{"compound": "Mg(H2PO4)2·2H2O", "space_group": "P21/c, no. 14", "method": "r2SCAN and r2SCAN+rVV10", "high-frequency dielectric constant": 2.38, "ε_ionic": 2.69, "refractive index": 1.54, "linear birefringence": 0.055, "normal-incidence reflectance below the band gap": 0.046, "α_e [Å³ per formula unit]": 13.8}
{"compound": "Li4P2S6", "space_group": "P-3m1, no. 164", "system": "conduction electrons", "method": "HSE06 + spin-orbit coupling", "Seebeck coefficient at 600 K and a carrier concentration of 1e+18 cm⁻³ [μV/K]": -653, "Seebeck coefficient at 600 K and a carrier concentration of 1e+19 cm⁻³ [μV/K]": -455, "Seebeck coefficient at 600 K and a carrier concentration of 1e+20 cm⁻³ [μV/K]": -263, "Seebeck coefficient at 600 K and a carrier concentration of 1e+21 cm⁻³ [μV/K]": -101}
{"compound": "UWB4", "space_group": "Cmmm", "method": "DFT-r2SCAN", "U a-axis RMS displacement at 298 K [Å]": 0.047, "root-mean-square displacement of uranium atoms along b at 298 K [Å]": 0.046, "u_rms of U along c at 298 K [Å]": 0.045, "W a-axis RMS displacement at 298 K [Å]": 0.043, "root-mean-square displacement of tungsten atoms along b at 298 K [Å]": 0.048, "u_rms of W along c at 298 K [Å]": 0.042}
{"compound": "Na2AuAs", "space_group": "Cmcm, no. 63", "method": "HSE06 + spin-orbit coupling", "intrinsic a-axis conductivity per unit relaxation time (σ_a/τ) at T = 600 K [×10¹⁸ per Ω m s]": 0.0048, "intrinsic a-axis conductivity per unit relaxation time (σ_a/τ) at T = 900 K [×10¹⁸ per Ω m s]": 0.074, "ratio of b-axis electrical conductivity to relaxation time at 600 K without doping [×10¹⁸ per Ω m s]": 0.0038, "ratio of b-axis electrical conductivity to relaxation time at 900 K without doping [×10¹⁸ per Ω m s]": 0.068, "intrinsic σ/τ along c at 600 K [×10¹⁸ per Ω m s]": 0.033, "intrinsic σ/τ along c at 900 K [×10¹⁸ per Ω m s]": 0.55}
{"compound": "D023 TiAl3", "method": "DFT-r2SCAN", "critical temperature for superconductivity with Coulomb parameter μ* = 0.10 [K]": 0.00, "critical temperature for superconductivity with Coulomb parameter μ* = 0.16 [K]": 0.00}
{"compound": "Cu2MoSe4", "space_group": "I-42m, no. 121", "method": "r2SCAN+rVV10 and r2SCAN", "remark": "signs depend on the cell's orientation", "e14 component of the piezoelectric stress tensor [C/m2]": -0.07, "e36 component of the piezoelectric stress tensor [C/m2]": 0.04}
{"compound": "Ag2Bi2Al2S3Cl8", "space_group": "P-62c, no. 190", "method": "r2SCAN+rVV10", "F_vib(50 K) [meV atom⁻¹]": 32, "F_vib(100 K) [meV atom⁻¹]": 26, "F_vib(200 K) [meV atom⁻¹]": 2, "F_vib(298 K) [meV atom⁻¹]": -33, "F_vib(600 K) [meV atom⁻¹]": -181, "F_vib(1000 K) [meV atom⁻¹]": -435}
{"compound": "Ho2O2(CN2)", "space_group": "P-3m1, no. 164", "system": "p-type conduction", "method": "DFT-HSE06", "Seebeck coefficient at 900 K and a carrier concentration of 1e+18 cm⁻³ [μV/K]": 823, "Seebeck coefficient at 900 K and a carrier concentration of 1e+19 cm⁻³ [μV/K]": 625, "Seebeck coefficient at 900 K and a carrier concentration of 1e+20 cm⁻³ [μV/K]": 426, "Seebeck coefficient at 900 K and a carrier concentration of 1e+21 cm⁻³ [μV/K]": 230}
{"compound": "SrCa8Sb6", "space_group": "R-3, no. 148", "method": "r2SCAN and r2SCAN+rVV10", "low-frequency dielectric constant": 13.8}
{"compound": "perovskite KZnF3", "system": "p-type conduction", "method": "HSE06 + spin-orbit coupling", "Seebeck coefficient at 900 K and a carrier concentration of 1e+18 cm⁻³ [μV/K]": 805, "Seebeck coefficient at 900 K and a carrier concentration of 1e+19 cm⁻³ [μV/K]": 607, "Seebeck coefficient at 900 K and a carrier concentration of 1e+20 cm⁻³ [μV/K]": 408, "Seebeck coefficient at 900 K and a carrier concentration of 1e+21 cm⁻³ [μV/K]": 210}
{"compound": "Mo4Ni2C", "space_group": "Fd-3m, no. 227", "method": "DFT-r2SCAN", "phonon energy at which the cumulative resistivity at 77 K reaches 50% of its total [meV]": 17}
{"compound": "CdBeSe2", "space_group": "I-42d", "system": "at 300 K", "method": "DFT-r2SCAN", "κ_L,a [W m⁻¹ K⁻¹]": 7.6, "lattice thermal conductivity along the b axis [W m⁻¹ K⁻¹]": 7.6, "LTC along the c-axis [W m⁻¹ K⁻¹]": 6.3}
{"compound": "CuAl2Cr3S8", "space_group": "R3m", "method": "DFT-r2SCAN", "u_rms of Cu along c at 298 K [Å]": 0.097, "rms vibrational amplitude of copper in a direction perpendicular to c at 298 K [Å]": 0.096, "u_rms of Al along c at 298 K [Å]": 0.078, "rms vibrational amplitude of aluminum in a direction perpendicular to c at 298 K [Å]": 0.082, "u_rms of Cr along c at 298 K [Å]": 0.073, "rms vibrational amplitude of chromium in a direction perpendicular to c at 298 K [Å]": 0.073}
{"compound": "Sr2Pd2Al", "space_group": "Fdd2, no. 43", "method": "DFT-r2SCAN", "maximum phonon frequency [cm^-1]": 309, "first moment of the normalized phonon density of states [cm^-1]": 123, "Debye temp. (from avg. phonon frequency) [K]": 236, "maximum phonon gap width Δω_max [cm^-1]": 56, "vibrational zero-point energy [meV atom⁻¹]": 22.9, "constant-volume specific heat capacity at 298 K [J g⁻¹ K⁻¹]": 0.290}
{"compound": "BaCdAsF", "space_group": "P4/nmm", "method": "DFT-r2SCAN", "enthalpy of formation [eV atom⁻¹]": -2.09}
{"compound": "Be2GeSiP4", "space_group": "I-4, no. 82", "method": "HSE06 + spin-orbit coupling", "intrinsic carrier concentration at 900 K [per cm³]": 3.5e+15}
{"compound": "BaSrSeS", "space_group": "R3m, no. 160", "method": "r2SCAN+rVV10 and r2SCAN", "remark": "signs depend on the cell's orientation", "d15 [pC/N]": 0.6, "d22 [pC/N]": -0.4, "d31 [pC/N]": 0.5, "d33 [pC/N]": -0.5}
{"compound": "BaGd2S4", "space_group": "Pnma, no. 62", "method": "r2SCAN+rVV10 and HSE06", "low-frequency dielectric constant": 14.4}
{"compound": "Ba6Te3SeS2", "space_group": "C2/m, no. 12", "method": "r2SCAN+rVV10", "one-dimensional r.m.s. amplitude of vibration of barium atoms at 0 K [Å]": 0.041, "one-dimensional r.m.s. amplitude of vibration of tellurium atoms at 0 K [Å]": 0.042, "one-dimensional r.m.s. amplitude of vibration of selenium atoms at 0 K [Å]": 0.047, "one-dimensional r.m.s. amplitude of vibration of sulfur atoms at 0 K [Å]": 0.059}
{"compound": "BaGd2O4", "space_group": "Pnma, no. 62", "system": "at 300 K", "method": "DFT-r2SCAN", "κ_L,a [W m⁻¹ K⁻¹]": 3.4, "lattice thermal conductivity along the b axis [W m⁻¹ K⁻¹]": 7.2, "LTC along the c-axis [W m⁻¹ K⁻¹]": 3.0}
{"compound": "ordered MgSe0.5S0.5", "space_group": "P-4m2, no. 115", "system": "conduction electrons", "method": "r2SCAN + spin-orbit coupling", "Seebeck coefficient at room temperature and a carrier concentration of 1e+18 cm⁻³ [μV/K]": -329, "Seebeck coefficient at room temperature and a carrier concentration of 1e+19 cm⁻³ [μV/K]": -148, "Seebeck coefficient at room temperature and a carrier concentration of 1e+20 cm⁻³ [μV/K]": -44}
{"compound": "CdBeTe2", "space_group": "Pmc21, no. 26", "method": "r2SCAN+rVV10", "constant-volume specific heat capacity at 298 K [J g⁻¹ K⁻¹]": 0.242}
{"compound": "ordered Mg0.8Cd0.2Te", "space_group": "P3m1, no. 156", "method": "r2SCAN+rVV10", "computed direct band gap with SOC [eV]": 1.87}
{"compound": "Si(SeO3)2", "space_group": "P21/c, no. 14", "system": "at 300 K", "method": "DFT-r2SCAN", "100 × F_cubic/F_harmonic at classical thermal displacements": 12, "% of heat-carrying phonon scattering from 4ph processes": 5, "percentage of κ_lat carried by phonon coherences": 2}